Computed values

r2SCAN+rVV10 predicts that the reaction Cl* + H* → HCl(g) (recombinative desorption) at the two atoms of one dimer (Si-Cl and Ge-H) on Si₀.₇₅Ge₀.₂₅(001) 2×1 surface with spectator H adatoms away from the reaction site, its in-plane lattice fixed to that of Si (−1.0% strain) (2.36 nm² supercell) (remark: one random arrangement of the alloy) has a ZPE contribution to the reaction energy, taken to the separated products of -0.07 eV.
r2SCAN+rVV10 gives the etch step *MoOCl3 + *Cl → MoOCl4(g) (the Mo is an adatom, and takes Cl from the terrace) on Mo(110) with a terrace Cl coverage of 3.6 nm⁻² (1.12 nm² supercell) a ΔE_ZPE for the reaction to the separated products of 0.00 eV.